DFT results

1. orthorhombic HfTi₂TaNb₂N₆ in Pmm2: DFT (PBE) mass density 9.447 g/cm^3, average nearest-neighbour interatomic distance 2.171 Å, length of lattice vector a 3.107 Å, unit-cell edge length b 4.378 Å, c lattice constant 9.369 Å, Nb–neighbour distance averaged over the 6 closest atoms 2.203 Å
2. tetragonal CaPd₂As₂ in I4/mmm, neutral As antisite on the Pd site (As_Pd), 25-atom cell, from the pure elements: optB88-vdW defect formation energy 1.86 eV
3. trigonal VAlBi in P3₁12: SevenNet-0 (machine-learned potential) V/N 19.3 Å³/atom
4. orthorhombic RuSeTe in Pmn2₁, (100)-oriented surface, 7.9 Å film: DFT (PBE) surface energy 1.03 J m⁻²
5. rhombohedral PtTe in R3̄m: PBE+D3(BJ) mean density of states in a window of roughly ±0.2 eV centred on E_F 0.480 states/eV per atom, mean carrier speed at the Fermi energy 8.214 10⁵ m/s
6. hexagonal tungsten disulfide (WS₂) in P6₃/mmc, atomically thin sheet, 1 layer: rVV10 (remark: doubtful: it includes the strain energy of another functional's geometry) heat of formation -0.80 eV/atom
7. orthorhombic CuSi₂N₃ in Cmc2₁, (110)-oriented surface, 14.2 Å film: hybrid DFT (HSE06) VBM depth below vacuum 5.51 eV
8. zircon thorium germanate, (100)-oriented surface, 10.9 Å film: DFT (r2SCAN) VBM depth below vacuum 7.29 eV